Calculated properties

| compound | system | theory | remark | transition-state energy relative to that on the clean surface, both referenced to the gas phase [eV] |
|---|---|---|---|---|
| reaction Ru(CH2CHCHCH2)(PhEt)* → Ru(cyclo[C(CH2CH2)CHCHCHCHCH])(CH2CHCHCH2)* + H* on Ru(10-15) precovered with 5.9 NH per nm² | 1.69 nm² cell, PhEt: ethylbenzene | r2SCAN+rVV10//rev-vdW-DF2 | the same calculation in rev-vdW-DF2 missed its lab check on clean surfaces' barriers; the barrier may be far too high, as the path may not begin at the reactant's lowest pose; the layer rearranges into a higher form than its reference, and a lower one may exist; the search may have missed a lower arrangement of the layer; it binds differently on the clean surface | 2.06 |
| dissociation of adsorbed O<sub>2</sub> into 2 adsorbed O on Rh(111) precovered with 1.3 hexafluoroacetylacetonate per nm² | 1.57 nm² cell, hfac: hexafluoroacetylacetonate | optB88-vdW//rev-vdW-DF2 | the same calculation in rev-vdW-DF2 missed its lab check on clean surfaces' barriers; the clean surface's cell may differ in width | 0.04 |